Within r²SCAN with spin–orbit coupling, conduction electrons in rhombohedral ordered GeTe0.25Se0.75 [R3m] (remark: The undoped crystal's own electrons and holes change the coefficient by 10 μV/K or more up to 10¹⁸ per cm³ at 300 K, up to 10¹⁹ at 600 K and up to 10²⁰ at 900 K, and the second set's often at heavier doping and lower temperature too. Those values hang on the gap, and on giving electrons and holes the same relaxation time. r2SCAN usually makes a gap too narrow. HSE06 gives these bands a gap of 0.21 eV) is found to have a highest power factor over relaxation time (300 K) of 7.2 ×10¹⁰ W/(m K² s), a highest power factor over relaxation time (600 K) of 28 ×10¹⁰ W/(m K² s) and a highest power factor over relaxation time (900 K) of 58 ×10¹⁰ W/(m K² s).

Within HSE06 with spin–orbit coupling, conduction electrons in tetragonal SrMgBiF [P4/nmm] is found to have a highest power factor over relaxation time (300 K) of 6.0 ×10¹⁰ W/(m K² s), a highest power factor over relaxation time (600 K) of 21 ×10¹⁰ W/(m K² s) and a highest power factor over relaxation time (900 K) of 41 ×10¹⁰ W/(m K² s).

Conduction electrons in monoclinic ZrS3 [P21/m] was studied in r²SCAN with spin–orbit coupling, where its highest power factor over relaxation time (with a coefficient of at least 100 microvolt per K, 600 K) equals 16 ×10¹⁰ W/(m K² s).

Within HSE06 with spin–orbit coupling, conduction electrons in monoclinic AgInO(SeO4) [C2/c] is found to have a highest power factor over relaxation time (300 K) of 2.5 ×10¹⁰ W/(m K² s), a highest power factor over relaxation time (600 K) of 6.8 ×10¹⁰ W/(m K² s) and a highest power factor over relaxation time (900 K) of 12 ×10¹⁰ W/(m K² s).

Conduction electrons in trigonal ordered Mg0.5Hg0.5Se [P3m1] was studied in HSE06 with spin–orbit coupling, where its highest power factor over relaxation time (300 K) equals 1.3 ×10¹⁰ W/(m K² s), its highest power factor over relaxation time (600 K) equals 3.5 ×10¹⁰ W/(m K² s) and its highest power factor over relaxation time (900 K) equals 6.4 ×10¹⁰ W/(m K² s).

Holes in InGa2AlS6 [C2/c] was studied in HSE06 with spin–orbit coupling, where its highest power factor over relaxation time (300 K) equals 23 ×10¹⁰ W/(m K² s), its highest power factor over relaxation time (600 K) equals 31 ×10¹⁰ W/(m K² s) and its highest power factor over relaxation time (900 K) equals 33 ×10¹⁰ W/(m K² s).

Within r²SCAN with spin–orbit coupling, holes in Cd4TeSeS2 [I-42m] (remark: The undoped crystal's own electrons and holes change the coefficient by 10 μV/K or more up to 10¹⁸ per cm³ at 900 K, and the second set's often at heavier doping and lower temperature too. Those values hang on the gap, and on giving electrons and holes the same relaxation time. r2SCAN usually makes a gap too narrow. HSE06 gives these bands a gap of 1.44 eV) is found to have a highest power factor over relaxation time (300 K) of 7.4 ×10¹⁰ W/(m K² s), a highest power factor over relaxation time (600 K) of 28 ×10¹⁰ W/(m K² s) and a highest power factor over relaxation time (900 K) of 50 ×10¹⁰ W/(m K² s).

Conduction electrons in orthorhombic NbNiTe5 [Cmcm] was studied in r²SCAN with spin–orbit coupling (remark: The undoped crystal's own electrons and holes change the coefficient by 10 μV/K or more up to 10²⁰ per cm³ at 300 K, up to 10²¹ at 600 K and up to 10²¹ at 900 K, and the second set's often at heavier doping and lower temperature too. Those values hang on the overlap, and on giving electrons and holes the same relaxation time. r2SCAN can close a real gap. HSE06 gives these bands no gap), where its highest power factor over relaxation time (300 K) equals 0.00022 ×10¹⁰ W/(m K² s), its highest power factor over relaxation time (600 K) equals 0.070 ×10¹⁰ W/(m K² s) and its highest power factor over relaxation time (900 K) equals 0.36 ×10¹⁰ W/(m K² s).